Calculated properties

* Ga2SeTeS (Cc): DFT (r2SCAN) direction-averaged optical dielectric constant 7.133, isotropically averaged refractive index n(λ → ∞) 2.671
* orthorhombic Nb$_{3}$Ru (Immm): hybrid DFT (HSE06) lowest ω$_{opt}$(Γ) (< 0 if imaginary) 157.8 cm⁻¹
* 3R-NbS2 (R3m), -0.5% biaxial strain in the (0001) plane: rVV10 DOS within ~0.2 eV of E$_{F}$ 0.972 states/eV per atom, mean magnitude of the group velocity on the Fermi surface 2.106 10⁵ m/s, E$_{strained}$ − E$_{unstrained}$ 0.659 meV atom⁻¹, avg. in-plane stress (+ = tension) -1.150 GPa
* hexagonal SiGe (P$\bar{6}$m2), at 3 GPa: DFT (r2SCAN) calculated lowest direct band-gap energy E$_{dir}$ 0.924 eV
* tetragonal Mo$_{2}$Al (I4/mmm): DFT-PBEsol lowest ω$_{opt}$(Γ) (< 0 if imaginary) 178.3 cm⁻¹, phonon contribution to the basal-plane electrical resistivity at room temperature 45.36 μΩ cm, c-axis electron-phonon resistivity at room temperature 33.49 μΩ cm, λ$_{ep}$ 1.052, electronic mean free path at room temperature 3.028 nm
* monoclinic Mg$_{2}$Sn$_{2}$P$_{3}$Sb (C2): hybrid DFT (HSE06) calculated energy gap 1.52 eV
* monoclinic CaTlSbBr$_{2}$Cl$_{4}$ (C2): DFT (r2SCAN) (remark: without LO-TO splitting) highest-frequency Γ mode without LO–TO splitting 240 cm⁻¹
* SnHfO3 (Pm-3m): hybrid DFT (HSE06) (remark: doubtful: it includes the strain energy of another functional's geometry) enthalpy of formation -2.37 eV per atom